DFT results

At the DFT (r2SCAN) level, Ni2P2S3Se3 (space group R3) shows a calculated bandgap of 1.37 eV.

According to DFT-LDA, Hf2CaBaO6 (space group P4/mmm) (remark: doubtful) has a reciprocal of the direction-averaged inverse hole effective mass of 1.218 m₀.

According to PBE+D3(BJ), Sn2S3Se (space group P2/m) has a volume per atom of 23.2 Å^3/atom.

At the r2SCAN+D3(BJ) level, 1T-HfSe2 (space group P-3m1) (at 1 GPa) shows a lattice parameter along the a axis of 3.733 Å, a lattice parameter c of 6.084 Å, a crystal density of 7.611 g/cm³, a mean nearest-neighbor separation of 2.660 Å, a minimum first-shell distance around Se of 2.660 Å and a longest Se bond length in the first coordination shell of 2.660 Å. As measured, HfSe2 (CdI2 type, P-3m1) at ambient pressure has a = 3.748 Å. As measured, HfSe2 (P-3m1) at ambient pressure has a density of 7.46 g/cm³.

At the DFT (PBE) level, monoclinic AgSbS2 (space group C2/c) shows a m_e* of 0.60 m₀.

According to DFT (PBEsol), Co6MoW (space group P-6m2) has a volume per atom of 11.1 Å^3/atom.

At the HSE06@PBE level, a nanosheet of InSe shows an EA of 4.29 eV.

At the DFT-LDA level, Al2NP (space group P-6m2) shows an E_form of 0.02 eV per atom.